- Cu at the Σ3 (112)[1-10] symmetric tilt grain boundary in bcc W, one solute atom per 0.74 nm²: r²SCAN (remark: only its sign was checked against measurements) change in Griffith work of interfacial separation per solute atom (Rice-Wang, negative if embrittling), solute at the energetically preferred site on either fracture surface -1.25 eV, areal change in separation energy caused by the solute, for the most favorable site on either fracture surface -0.27 J/m2
- HfF4 + H2O2 → Hf(OOH)F3 + HF (gas-phase protonolysis): CCSD(T)//ωB97X-D3(BJ) (remark: the same calculation in ωB97M-V missed its lab check on transition metals' reaction enthalpies) ΔHr(T = 298 K) 19.4 kJ mol⁻¹
- otherwise clean InP(110) surface, reaction Cl* → Cl(g) (desorption of a radical) at a surface In atom, a neighbouring P bears nothing, 1.47 nm² cell: rev-vdW-DF2//r2SCAN+rVV10 (remark: not checked against measurements) energy change on desorption 2.43 eV
- hydroxylated wz-ZnO(0001) with 5.6 OH per nm² in bridging positions, band of the Zn-O stretch of O bonded to Mo and Zn (2 modes per cell) at the reacting site after the step O-H* + MoO2Cl2 → O-MoO2Cl* + HCl, 1.1 nm² cell: rev-vdW-DF2 (remark: the slab has an unscreened polarization field; the product may have lower forms) avg. bond length (stretching bonds) 1.994 angstrom
- amorphous In-Ga-Zn oxide (In:Ga:Zn = 1:4:1), O atom (bonded to 1 In, 2 Ga and 1 Zn; 3.16 Å from the defect) at an O vacancy holding one H (charge +1; as H on metal; the missing O was bonded to 1 In and 2 Ga; nearest metals Ga at 1.8 Å, Ga at 1.9 Å, In at 2.4 Å, Ga at 3.2 Å and Ga at 3.5 Å): LAK on r2SCAN geometries (remark: such values missed their lab check; a learned potential made the glass) ¹⁷O NMR quadrupolar coupling parameter C_Q -4.49 MHz
- Si(OCH3)(OH)3 + H2O → Si(OH)4 + CH3OH (gas-phase protonolysis): ωB97X-D3(BJ) entropy of the singlet transition state relative to the separated reactants at 298 K and 1 bar -177.2 J/(mol K), zero-point energy of the singlet transition state relative to the separated reactants 7.9 kJ mol⁻¹
- 4H-silicon carbide [P63mc, hexagonal], Mg substituting for Si adjacent to B substituting for Si, 4H polytype, charge -2, C1 symmetry, local vibrational mode: the 2nd highest of 3, in a phonon gap: RPBE at r2SCAN's lattice (remark: its lab check passed, but had no case like this) harmonic wavenumber 689 cm^-1
- hexagonal tantalum nitride [P-6m2, hexagonal], Fe diffusion via vacancies, on Ta's site, paired with a vacancy of Ta, rich limits set by the pure elements or spontaneous vacancies, ignoring other compounds: RPBE on r2SCAN geometries (remark: the same calculation in r2SCAN missed its lab check; diffusion in real samples may be far faster) Ta-rich activation energy for diffusion via equilibrium vacancies 5.60 eV, N-rich activation energy for diffusion via equilibrium vacancies 3.71 eV
- addition reaction RuOF4 + H2S → Ru(OH)(SH)F4 in the gas phase: ωB97M-V//ωB97X-D3(BJ) (remark: not checked against measurements; spin-contaminated; a far lower saddle may exist) activation enthalpy ΔH‡ at 298 K for the triplet pathway from isolated reactants 92.7 kJ mol⁻¹
- diamond-cubic Ge [Fd-3m], S on Ge's site next to a vacancy of Ge, at the measured lattice, charge +1, spin 1/2, about Cs symmetry, nucleus: Ge with 4 Ge at 2.44 to 2.48 Å, 2.48 Å from the atom with the most spin, mean of 2 alike: r2SCAN on HSE06 geometries (remark: probably depends on the cell's size; sensitive to the k-mesh; rough, as it's sensitive to the k-mesh; the isotropic part lacks core polarization) isotropic ⁷³Ge hyperfine constant -7.96 MHz, anisotropic ⁷³Ge hyperfine coupling constant b (A∥ = a + 2b) -2.32 MHz
- α-cristobalite SiO2(101) with 4.9 NH2 per nm², band of the Si-N stretch of NH2 bonded to Si (one mode per cell) at the reacting site after the step N-H* + Hf(NEtMe)4 → N-Hf(NEtMe)3* + HNEtMe, 1.6 nm² cell: GGA-PBEsol (remark: such values missed their lab check in r2SCAN+rVV10; one of several forms of this termination; the product may have lower forms) harmonic wavenumber 902 cm^-1
- Ge-O bond breaking by HCl(aq) in GeO2 modeled as a Ge(OGeH3)2(OH)-OGeH3 cluster, 3 further explicit waters, etchant at 1 mol/L, its parts already together, associative path: LC-ωPBE-D3(BJ)/SMD//B3LYP-D4 (remark: this method missed its lab check) G_rel of the reactant complex (RC) at 25 °C, with the infinitely separated reactants set to zero 8.8 kJ mol⁻¹, relative Gibbs energy of TS1 (Ge-Cl bond forming and H transfer, 25 °C, separated reactants taken as zero) 27.5 kJ mol⁻¹, relative free energy ΔG of the adduct IM1 at 25 °C (separated reactants taken as zero) 18.8 kJ mol⁻¹, G(INT2, adduct) − G(separated reactants) at 25 °C 19.2 kJ mol⁻¹, G_rel(TS2) at 25 °C (Ge–O bond rupture, isolated reactants = 0) 28.7 kJ mol⁻¹, ΔG of the product complex vs. separated reactants (25 °C) 15.7 kJ mol⁻¹
- Pd at an Ti site in a-Ti38B25N37, mean over sites: r²SCAN (remark: not checked against measurements; a learned potential made the glass; sites were chosen for an easy hop of the host's atom) migration barrier into a neighboring Ti vacancy 0.64 eV
- reaction Rh(CH3C(O)CHC(CH2)O)(cod)* → Rh(cod)* + CH3C(O)CHC(CH2)O* on Rh(100), cod: 1,5-cyclooctadiene: harmonic transition-state theory on r2SCAN+rVV10//rev-vdW-DF2 (remark: the same calculation in rev-vdW-DF2 missed its lab check on barriers; the saddle has no imaginary mode on a rigid slab; the barrier may be too low, as DFT didn't follow the whole path) log10 of the reverse rate coefficient in s⁻¹ per surface site at 300 °C, for unit coverages of the reacting species 6.3
- single interstitial Mo atom in a-Sc2O3, charge +5, mean over cells' lowest sites: r²SCAN (remark: this method missed its lab check; a learned potential made the glass) shortest interatomic distance from Mo 1.89 angstrom
- H-covered InN(0001), reaction B(C2H5)3(g) + H* → B(C2H5)2* + C2H6(g) (exchange with a surface group; the molecule's C atom bonds to the surface group's H atom, and the rest of the molecule stays on the surface) at a surface In atom, H on three top atoms in four, 1.30 nm² cell: transition-state theory on HSE06-D3(BJ)//r2SCAN+rVV10 (remark: not checked against measurements) log k (base 10, s⁻¹) referenced to the adsorbed state, T = 400 °C 5.8, log k (base 10, s⁻¹) referenced to the adsorbed state, T = 550 °C 7.1, log k (base 10, s⁻¹) referenced to the adsorbed state, T = 700 °C 8.0
- wet-etch step in which aqueous OH⁻ breaks the W-O bond of the WO3 cluster model WO2(OH)-OWO2OH, 6 further explicit waters, etchant at 1 mol/L, hydrolysis: PBE0-D3(BJ)/SMD//B3LYP-D4 (remark: this method missed its lab check; the metal has fewer neighbors than in many solids, so may react far more easily than its film; the metal may hold too few waters; ωB97M-V's barriers on metals are below measured ones; forms with a further bridge, which can be much lower, were left out) Gibbs free energy barrier at 25 °C (largest rise from the reactants or any preceding minimum) 44.3 kJ mol⁻¹, decadic logarithm of the Eyring–Polanyi rate per bond in s⁻¹ at 25 °C with etchant at 1 mol dm⁻³ 5.0
- amorphous In-Ga oxide (In:Ga = 1:1), Ga atom (bonded to 4 O; 3.43 Å from the defect) at an O vacancy (charge 0; the missing O was bonded to 3 Ga; nearest metals Ga at 1.5 Å, Ga at 1.6 Å, Ga at 2.4 Å, In at 3.4 Å and Ga at 3.4 Å): LAK on r2SCAN geometries (remark: such values missed their lab check; a learned potential made the glass) quadrupole interaction constant C_Q of the ⁷¹Ga nucleus 14.8 MHz
- low-density a-InGaZnO4 (ρ = 5.53 g/cm³), O atom (of a hydroxyl; neighbours Zn at 2.03 Å (which has 4 O), Zn at 2.05 Å (4 O), In at 2.47 Å (6 O); H at 0.968 Å; 0.97 Å from the defect) at interstitial H (charge +1; as a hydroxyl; nearest metals Zn at 2.5 Å, Zn at 2.5 Å, In at 2.8 Å, Zn at 3.4 Å and In at 3.5 Å): LAK with a full core hole on r2SCAN geometries (remark: such values missed their lab check; a learned potential made the glass) defect-induced shift of the same atom's O K-edge onset 1.34 eV, O K-edge XAS centroid shift vs. the same atom in the defect-free structure 0.76 eV
- monoclinic HfO2, space group P21/c, doped with terbium (18.8% of cation sites) and containing 4.69% compensating oxygen vacancies, stress-free, one quasi-random Hf26Tb6O61 cell: r2SCAN+rVV10 mean Bader net atomic charge on terbium 2.19 e, mean Bader net atomic charge on hafnium 2.71 e, mean Bader net atomic charge on oxygen -1.37 e
- wurtzite aluminum nitride, Si substituting for Al adjacent to Li substituting for Al, charge 0, spin 1/2, about C1 symmetry, nucleus: Al with 4 N at 1.86 to 1.92 Å, 1.88 Å from the atom with the most spin: r2SCAN on HSE06 geometries ²⁷Al quadrupolar coupling constant -4.48 MHz, net spin within the atom's Voronoi cell -0.003 electrons
- uncovered Al(111) surface, reaction Ti(NMe2)4 → Ti(NMe2)3* + NMe2* (dissociative adsorption), 1.10 nm² cell: r2SCAN+rVV10 (remark: this method missed its lab check on barriers; a higher saddle may lie on the way; a lower path may exist; crowded by its periodic images; the saddle covers only part of the step; the saddle may be that of another motion) activation barrier relative to the adsorbed state 0.50 eV, ETS relative to separated reactants -0.81 eV, activation energy of the reverse reaction 0.22 eV, overall energy barrier (largest rise from any state to a later one) 0.50 eV
- amorphous In-Zn oxide (In:Zn = 1:5), O atom (bonded to 1 In and 3 Zn; 3.76 Å from the defect) at an O vacancy (charge +2; the missing O was bonded to 3 In and 1 Zn; nearest metals In at 2.3 Å, In at 2.4 Å, In at 2.7 Å, Zn at 2.8 Å and Zn at 3.2 Å): LAK on r2SCAN geometries (remark: such values missed their lab check; a learned potential made the glass) ¹⁷O NMR quadrupolar coupling parameter C_Q 2.74 MHz
- Ir(111) (clean surface), N atom (bonded to 2 C and Zr, and to Ir of the surface; one of 2 alike) of intact adsorbed Zr(NEtMe)4, coverage 0.63 per nm²: RPBE ΔSCF on r2SCAN+rVV10 geometries (remark: its lab check passed, but had no case like this) BE(N 1s) relative to the Fermi edge with single-line experimental calibration 397.88 eV